{"formula": "Ga2SbP", "sg": "I-42d", "xc": "G₀W₀@r2SCAN (with r2SCAN's spin-orbit coupling added)", "theoretical lowest direct G₀W₀ quasiparticle gap including SOC [eV]": 1.54, "theoretical G₀W₀+SOC gap difference Eg(direct) − Eg(fundamental) [eV]": 0.00}